Relaxed structures from a DFT study of the As vacancy at the As core of the perfect 60° dislocation in GaAs (F-43m)

They can include metastable forms and reference structures, such as a clean host or a free molecule. Learned potentials proposed many of the starting structures, and made any amorphous part.

The defect in the dipole's cell (As287Ga288, charge +1), relaxed in r2SCAN:
575
Lattice="18.9511 -19.7375 -0.8986 22.6495 19.7375 0.508 0 0 16.0337" pbc="T T T"
As 24.823 -0.431 -0.227
As 23.019 -3.707 0.014
Ga 18.361 -2.88 0.003
Ga 25.325 -2.868 0.016
Ga 23.185 -6.171 0.143
As 16.127 -3.771 0.087
As 20.646 -16.86 0.208
Ga 23.025 -16.026 0.202
As 23.187 -13.558 0.236
As 25.605 -10.273 0.232
Ga 20.929 -9.455 0.224
As 20.878 -6.993 0.165
As 27.958 -6.922 0.208
Ga 16.279 -6.219 0.227
As 30.336 -3.436 0.189
Ga 16.124 -16.038 0.268
As 16.276 -13.583 0.327
Ga 25.548 -12.764 0.253
Ga 18.58 -12.744 0.266
As 18.625 -10.287 0.268
Ga 27.95 -9.442 0.272
Ga 30.299 -5.993 0.273
Ga 14.069 -9.493 0.385
As 14.016 -7.063 0.391
Ga 11.666 -3.484 0.431
As 11.783 -10.287 0.512
Ga 32.877 -2.739 0.494
Ga 9.466 -6.347 0.624
As 7.157 -7.034 0.721
As 9.382 -3.926 0.731
As 40.429 -0.438 0.663
As 33.5 -0.317 0.737
Ga 35.914 0.445 0.693
As 36.461 2.869 0.838
Ga 5.184 -2.843 0.855
Ga 8.241 0.272 0.925
As 5.774 -0.44 1.046
Ga 1.2 0.44 1.046
Ga 32.139 3.97 1.007
Ga 34.443 7.042 0.961
As 8.809 2.727 1.139
As 29.902 3.113 1.144
As 32.13 6.36 1.06
Ga 27.565 7.083 1.24
Ga 29.818 10.29 1.162
Ga 11.3 3.459 1.319
As 11.307 6.002 1.258
Ga 13.644 6.917 1.337
As 13.654 9.438 1.277
As 27.526 9.505 1.256
Ga 25.336 13.595 1.336
Ga 25.448 3.748 1.413
As 18.403 6.15 1.413
As 25.316 6.193 1.353
Ga 20.712 6.983 1.405
As 20.669 9.443 1.377
Ga 15.999 10.267 1.351
Ga 22.975 10.284 1.35
As 23.031 12.74 1.379
As 16.062 12.756 1.355
Ga 18.423 13.555 1.397
As 25.516 16.045 1.414
As 16.253 2.833 1.481
As 23.212 2.864 1.506
Ga 18.565 3.688 1.498
As 18.621 16.019 1.457
Ga 20.996 16.863 1.465
As 14.417 -0.561 1.617
Ga 16.687 0.394 1.666
Ga 23.623 0.425 1.734
As 21.364 -0.439 1.751
As 28.274 -0.357 1.774
As 19.528 -3.717 2.03
Ga 21.805 -2.879 1.989
As 26.606 -3.656 2.064
Ga 14.97 -2.973 2.067
Ga 28.951 -2.77 2.122
Ga 30.268 0.906 2.068
Ga 19.538 -16.024 2.22
Ga 22.038 -12.735 2.241
As 22.093 -10.268 2.23
Ga 24.423 -9.452 2.226
As 17.428 -7.019 2.234
As 24.39 -6.976 2.164
Ga 19.707 -6.174 2.162
Ga 26.717 -6.136 2.188
As 17.202 -16.884 2.258
As 19.709 -13.564 2.263
Ga 15.182 -12.734 2.346
As 29.116 -10.318 2.297
Ga 17.487 -9.468 2.279
As 31.476 -6.889 2.308
As 15.201 -10.297 2.377
Ga 12.884 -6.324 2.434
Ga 10.634 -9.519 2.536
Ga 33.854 -6.123 2.454
As 12.794 -3.887 2.47
As 34.015 -3.638 2.504
As 10.607 -7.113 2.597
Ga 36.453 -2.863 2.568
As 36.972 -0.432 2.685
Ga 39.355 0.419 2.675
Ga 6.074 -6.197 2.756
As 6.159 -3.765 2.846
Ga 8.452 -3.051 2.839
Ga 32.571 0.732 2.786
Ga 35.463 3.789 2.862
As 35.539 6.213 2.944
As 9.076 -0.695 3.049
As 2.294 -0.415 3.033
Ga 4.687 0.431 3.044
As 33.171 3.088 2.981
As 5.206 2.865 3.102
Ga 7.646 3.619 3.132
Ga 30.996 7.117 3.087
As 30.962 9.521 3.145
Ga 28.761 3.907 3.165
As 7.754 6.112 3.162
As 28.717 6.315 3.227
Ga 10.128 6.893 3.241
As 12.666 2.727 3.334
As 24.114 9.459 3.347
Ga 12.485 10.318 3.261
Ga 26.395 10.312 3.277
As 26.427 12.747 3.325
As 26.598 2.916 3.423
Ga 14.991 3.648 3.442
As 14.879 6.128 3.363
As 21.883 6.162 3.414
Ga 17.209 6.971 3.404
Ga 24.163 7.011 3.362
As 17.18 9.446 3.364
Ga 19.51 10.266 3.382
As 19.573 12.731 3.398
Ga 21.903 13.567 3.392
Ga 24.44 16.893 3.431
Ga 13.142 0.276 3.502
As 19.767 2.861 3.528
Ga 22.044 3.708 3.496
As 22.103 16.024 3.456
As 17.892 -0.445 3.724
Ga 20.159 0.416 3.71
Ga 27.045 0.5 3.726
As 24.824 -0.431 3.781
As 23.019 -3.707 4.024
Ga 18.349 -2.879 4.011
Ga 25.325 -2.868 4.025
As 16.112 -3.755 4.108
As 20.647 -16.86 4.215
Ga 23.025 -16.027 4.21
As 23.188 -13.559 4.244
As 25.605 -10.274 4.241
Ga 20.929 -9.454 4.233
As 20.877 -6.992 4.175
As 27.958 -6.919 4.217
Ga 16.277 -6.203 4.237
Ga 23.184 -6.171 4.152
As 30.338 -3.435 4.198
Ga 16.124 -16.038 4.275
As 16.276 -13.583 4.336
Ga 25.549 -12.765 4.261
Ga 18.58 -12.744 4.275
As 18.625 -10.287 4.279
Ga 27.95 -9.438 4.281
Ga 30.3 -5.992 4.282
Ga 14.072 -9.499 4.401
As 14.026 -7.074 4.423
As 11.136 -0.655 4.387
As 11.782 -10.284 4.519
Ga 11.622 -3.022 4.465
Ga 32.879 -2.738 4.502
Ga 9.467 -6.375 4.636
As 7.157 -7.049 4.733
As 40.436 -0.436 4.667
As 33.504 -0.317 4.744
Ga 35.915 0.444 4.7
As 9.459 -3.992 4.77
As 36.461 2.869 4.845
Ga 5.17 -2.851 4.88
Ga 8.147 0.346 5.045
Ga 1.213 0.44 5.043
Ga 32.137 3.971 5.016
Ga 34.442 7.044 4.968
As 5.725 -0.437 5.066
As 8.821 2.757 5.146
As 32.129 6.361 5.068
As 29.901 3.112 5.152
Ga 27.562 7.077 5.249
Ga 29.811 10.28 5.173
Ga 11.344 3.468 5.295
As 11.311 6.012 5.266
Ga 13.648 6.93 5.343
As 13.657 9.448 5.287
As 27.52 9.497 5.266
Ga 25.332 13.593 5.347
Ga 25.447 3.746 5.422
As 18.407 6.158 5.421
As 25.313 6.19 5.362
Ga 20.715 6.987 5.414
As 20.671 9.447 5.386
Ga 16.002 10.274 5.36
Ga 22.975 10.285 5.359
As 23.029 12.74 5.387
As 16.064 12.761 5.363
Ga 18.426 13.558 5.405
As 25.504 16.044 5.423
As 16.256 2.844 5.483
As 23.211 2.863 5.515
Ga 18.56 3.695 5.507
As 18.624 16.022 5.465
Ga 21 16.865 5.47
As 14.457 -0.532 5.567
Ga 16.685 0.401 5.687
Ga 23.62 0.424 5.74
As 21.362 -0.438 5.757
As 28.272 -0.356 5.784
As 19.524 -3.716 6.038
Ga 21.8 -2.878 5.997
As 26.605 -3.656 6.074
Ga 14.933 -2.925 6.088
Ga 28.95 -2.77 6.131
Ga 30.269 0.905 6.074
Ga 19.537 -16.024 6.228
Ga 22.038 -12.734 6.249
As 22.093 -10.268 6.239
Ga 24.423 -9.453 6.235
As 17.426 -7.015 6.242
As 24.389 -6.976 6.173
Ga 19.704 -6.172 6.171
Ga 26.717 -6.137 6.198
As 17.201 -16.883 6.266
As 19.709 -13.564 6.272
As 29.116 -10.313 6.305
Ga 17.486 -9.464 6.287
As 31.476 -6.886 6.318
Ga 15.182 -12.736 6.356
As 15.203 -10.301 6.39
Ga 12.866 -6.269 6.432
As 12.756 -3.853 6.422
Ga 10.637 -9.523 6.549
Ga 33.854 -6.121 6.463
As 34.015 -3.636 6.514
As 10.611 -7.123 6.611
Ga 36.453 -2.861 6.576
As 36.972 -0.431 6.693
Ga 39.357 0.42 6.68
Ga 6.071 -6.204 6.763
Ga 8.451 -3.081 6.814
Ga 32.573 0.73 6.792
As 6.154 -3.773 6.86
Ga 35.463 3.79 6.869
As 2.279 -0.413 7.046
As 33.172 3.087 6.988
As 35.538 6.213 6.951
As 9.049 -0.715 7.089
Ga 4.658 0.437 7.071
As 5.204 2.866 7.112
Ga 7.647 3.624 7.147
Ga 30.995 7.116 7.097
Ga 28.76 3.905 7.175
As 7.756 6.115 7.171
As 28.716 6.313 7.236
Ga 10.13 6.899 7.247
As 30.963 9.518 7.154
As 12.665 2.716 7.325
Ga 12.486 10.322 7.27
Ga 26.393 10.309 7.287
As 26.424 12.744 7.335
Ga 13.133 0.247 7.435
As 26.596 2.915 7.433
Ga 14.985 3.647 7.44
As 14.878 6.129 7.368
As 21.883 6.163 7.423
Ga 17.207 6.972 7.411
Ga 24.162 7.01 7.371
As 17.18 9.447 7.373
As 24.112 9.458 7.356
Ga 19.51 10.267 7.39
As 19.572 12.731 7.407
Ga 21.902 13.566 7.401
Ga 24.434 16.892 7.444
As 19.767 2.862 7.535
Ga 22.042 3.709 7.505
As 22.099 16.024 7.465
As 17.909 -0.441 7.729
Ga 20.167 0.418 7.723
Ga 27.041 0.499 7.735
As 24.819 -0.431 7.79
As 23.016 -3.706 8.031
Ga 18.342 -2.876 8.018
Ga 25.323 -2.868 8.033
As 16.106 -3.752 8.106
As 20.645 -16.86 8.223
Ga 23.022 -16.024 8.22
Ga 20.928 -9.454 8.242
As 20.875 -6.991 8.183
As 27.958 -6.922 8.227
Ga 16.27 -6.195 8.243
Ga 23.182 -6.171 8.161
As 30.337 -3.436 8.207
Ga 16.124 -16.038 8.285
As 16.276 -13.583 8.347
As 23.187 -13.557 8.252
Ga 25.55 -12.765 8.271
Ga 18.579 -12.743 8.284
As 18.623 -10.285 8.287
As 25.605 -10.274 8.25
Ga 27.951 -9.442 8.293
Ga 30.3 -5.993 8.292
Ga 14.068 -9.485 8.406
As 14.015 -7.061 8.412
Ga 11.636 -3.011 8.44
As 11.131 -0.637 8.404
As 11.784 -10.288 8.53
Ga 32.878 -2.738 8.512
Ga 9.468 -6.365 8.64
As 7.158 -7.048 8.742
As 40.429 -0.437 8.675
Ga 35.916 0.446 8.71
As 9.466 -3.982 8.767
As 33.502 -0.317 8.754
Ga 5.165 -2.855 8.892
As 36.461 2.87 8.855
Ga 32.138 3.97 9.025
Ga 34.443 7.043 8.978
As 5.708 -0.439 9.081
Ga 8.132 0.331 9.086
Ga 1.199 0.441 9.056
As 32.13 6.359 9.077
As 8.814 2.746 9.156
As 29.902 3.112 9.161
Ga 29.812 10.282 9.18
Ga 11.335 3.466 9.276
As 11.309 6.01 9.269
Ga 13.646 6.927 9.346
Ga 27.561 7.077 9.258
As 13.656 9.446 9.296
As 27.521 9.497 9.274
Ga 25.445 3.745 9.431
As 18.405 6.156 9.428
As 25.313 6.189 9.371
Ga 20.712 6.986 9.423
As 20.669 9.445 9.395
Ga 16.001 10.273 9.368
Ga 22.973 10.283 9.368
As 23.026 12.739 9.396
As 16.063 12.76 9.372
Ga 18.424 13.557 9.414
Ga 25.329 13.59 9.356
As 25.5 16.042 9.434
As 14.465 -0.542 9.542
As 16.252 2.842 9.485
As 23.209 2.862 9.524
Ga 18.556 3.693 9.513
As 18.622 16.021 9.473
Ga 20.997 16.864 9.48
Ga 16.685 0.399 9.679
As 21.36 -0.438 9.772
As 28.272 -0.357 9.791
Ga 23.619 0.424 9.754
As 19.522 -3.716 10.043
Ga 21.798 -2.879 10.006
As 26.605 -3.656 10.082
Ga 14.933 -2.924 10.087
Ga 28.95 -2.77 10.14
Ga 30.268 0.905 10.085
Ga 19.538 -16.025 10.238
As 22.093 -10.268 10.247
Ga 24.422 -9.452 10.243
As 17.421 -7.01 10.249
As 24.389 -6.976 10.18
Ga 19.701 -6.172 10.179
Ga 26.717 -6.136 10.206
As 17.203 -16.885 10.275
As 19.71 -13.565 10.279
Ga 22.039 -12.735 10.258
As 29.116 -10.326 10.317
Ga 17.483 -9.46 10.296
As 31.475 -6.891 10.327
Ga 15.18 -12.73 10.365
As 15.198 -10.293 10.396
Ga 12.866 -6.268 10.427
As 12.755 -3.855 10.411
Ga 33.853 -6.125 10.473
As 34.015 -3.639 10.522
Ga 10.636 -9.519 10.556
As 10.611 -7.119 10.615
Ga 36.453 -2.864 10.585
As 36.973 -0.433 10.701
Ga 39.357 0.419 10.692
Ga 6.069 -6.203 10.768
Ga 8.453 -3.084 10.809
Ga 32.571 0.732 10.803
As 6.152 -3.774 10.87
Ga 35.463 3.79 10.88
As 33.171 3.088 10.998
As 35.538 6.214 10.962
As 8.997 -0.715 11.138
As 2.265 -0.415 11.055
Ga 4.64 0.44 11.079
As 5.198 2.865 11.119
Ga 30.995 7.117 11.104
Ga 7.642 3.614 11.158
Ga 28.761 3.906 11.182
As 7.753 6.107 11.181
As 28.717 6.314 11.244
As 30.963 9.519 11.162
Ga 13.096 0.27 11.348
As 12.655 2.727 11.317
Ga 10.13 6.88 11.259
Ga 12.484 10.314 11.28
Ga 26.392 10.307 11.294
As 26.423 12.742 11.343
As 26.597 2.915 11.441
Ga 14.983 3.643 11.442
As 14.875 6.124 11.376
As 21.881 6.16 11.432
Ga 17.205 6.968 11.418
Ga 24.16 7.008 11.379
As 17.178 9.443 11.381
As 24.111 9.456 11.365
Ga 19.508 10.264 11.399
As 19.57 12.728 11.416
Ga 21.9 13.565 11.411
As 19.762 2.859 11.543
Ga 22.039 3.706 11.513
As 22.095 16.022 11.475
Ga 24.429 16.891 11.453
As 17.892 -0.449 11.734
Ga 20.157 0.415 11.737
Ga 27.044 0.499 11.744
As 24.822 -0.432 11.799
As 23.018 -3.707 12.039
Ga 18.342 -2.881 12.025
Ga 25.324 -2.868 12.042
As 16.101 -3.749 12.112
As 20.646 -16.861 12.234
Ga 23.025 -16.027 12.232
Ga 20.929 -9.454 12.249
As 20.876 -6.992 12.19
As 27.958 -6.922 12.234
Ga 23.183 -6.171 12.169
As 30.338 -3.436 12.215
Ga 16.125 -16.039 12.293
As 23.187 -13.559 12.261
Ga 25.549 -12.766 12.277
Ga 18.58 -12.744 12.291
As 18.625 -10.287 12.292
As 25.605 -10.275 12.258
Ga 27.951 -9.442 12.299
Ga 16.27 -6.194 12.255
Ga 30.3 -5.993 12.299
As 16.276 -13.583 12.352
Ga 14.066 -9.484 12.417
As 14.013 -7.055 12.415
Ga 11.601 -2.999 12.391
As 11.133 -0.625 12.357
As 11.781 -10.283 12.539
Ga 32.879 -2.739 12.519
Ga 9.468 -6.358 12.641
As 7.161 -7.046 12.746
As 40.429 -0.438 12.688
Ga 35.916 0.444 12.717
As 9.454 -3.978 12.779
As 33.505 -0.318 12.761
Ga 5.156 -2.855 12.899
As 36.462 2.868 12.863
Ga 32.138 3.972 13.034
Ga 34.443 7.046 12.988
As 5.679 -0.442 13.081
Ga 1.202 0.44 13.072
As 32.13 6.361 13.086
Ga 8.103 0.242 13.21
As 8.779 2.698 13.163
As 29.902 3.113 13.169
Ga 29.812 10.284 13.187
Ga 11.277 3.398 13.265
As 11.305 5.968 13.287
Ga 27.562 7.078 13.266
As 13.652 9.431 13.306
As 27.522 9.498 13.282
Ga 25.447 3.746 13.439
As 18.4 6.147 13.436
As 25.314 6.19 13.379
Ga 13.634 6.907 13.353
Ga 20.71 6.981 13.432
As 20.666 9.44 13.403
Ga 15.996 10.264 13.377
Ga 22.972 10.28 13.377
As 23.025 12.736 13.405
As 16.061 12.753 13.382
Ga 18.422 13.554 13.423
Ga 25.328 13.589 13.364
As 25.495 16.038 13.442
As 16.244 2.827 13.492
As 23.211 2.862 13.531
Ga 18.554 3.685 13.523
As 18.62 16.018 13.484
Ga 20.996 16.863 13.491
As 14.41 -0.562 13.554
Ga 16.674 0.383 13.691
As 21.362 -0.44 13.779
As 28.274 -0.356 13.8
Ga 23.621 0.424 13.76
As 19.526 -3.718 14.05
Ga 21.802 -2.88 14.013
As 26.605 -3.656 14.09
Ga 14.977 -2.924 14.119
Ga 28.95 -2.77 14.147
Ga 30.27 0.906 14.089
Ga 19.537 -16.025 14.247
As 24.39 -6.976 14.188
Ga 19.705 -6.174 14.187
Ga 26.717 -6.137 14.213
As 17.201 -16.884 14.284
As 19.71 -13.565 14.288
Ga 22.038 -12.735 14.266
As 22.093 -10.268 14.255
As 29.116 -10.324 14.322
Ga 17.487 -9.467 14.302
Ga 24.422 -9.453 14.251
As 17.426 -7.018 14.253
As 31.475 -6.891 14.335
Ga 15.182 -12.735 14.371
As 15.201 -10.298 14.401
Ga 12.864 -6.286 14.437
As 12.767 -3.832 14.367
Ga 33.853 -6.124 14.48
As 34.014 -3.639 14.531
Ga 10.636 -9.518 14.568
As 10.602 -7.112 14.626
Ga 36.452 -2.863 14.594
As 36.97 -0.432 14.712
Ga 39.354 0.419 14.701
Ga 6.084 -6.178 14.768
Ga 8.469 -2.921 14.773
Ga 32.573 0.73 14.808
As 6.193 -3.748 14.865
Ga 35.463 3.789 14.887
As 33.172 3.087 15.005
As 35.539 6.213 14.969
As 9.367 -0.689 15.065
As 2.273 -0.415 15.072
Ga 4.656 0.43 15.099
As 5.207 2.861 15.131
Ga 30.996 7.118 15.113
Ga 7.655 3.623 15.16
Ga 28.762 3.908 15.191
As 7.752 6.113 15.189
As 30.964 9.522 15.17
As 28.718 6.315 15.252
Ga 10.127 6.883 15.259
Ga 12.484 10.315 15.286
Ga 26.398 10.317 15.301
As 26.436 12.754 15.349
As 12.595 2.665 15.378
As 26.598 2.916 15.449
As 14.857 6.095 15.387
As 21.884 6.162 15.44
Ga 17.197 6.947 15.428
Ga 24.164 7.012 15.387
As 17.17 9.428 15.39
As 24.116 9.461 15.373
Ga 19.503 10.255 15.407
As 19.568 12.722 15.424
Ga 21.898 13.562 15.419
Ga 14.984 3.608 15.466
Ga 22.044 3.707 15.52
As 22.096 16.02 15.485
Ga 24.432 16.89 15.464
Ga 13.484 0.376 15.55
As 19.767 2.859 15.55
As 17.895 -0.449 15.743
Ga 20.162 0.415 15.742
Ga 27.044 0.501 15.751
